DFT results

orthorhombic WVAsP(010) surface (Pmn2<sub>1</sub>, no. 31), 11.4 Å slab by r2SCAN+SOC (remark: doubtful: it includes the strain energy of another functional's geometry) → surface energy 2.12 J/m^2
TiV3 (Cmcm), (001) surface, 8.4 Å film by r²SCAN → surface energy 2.29 J/m^2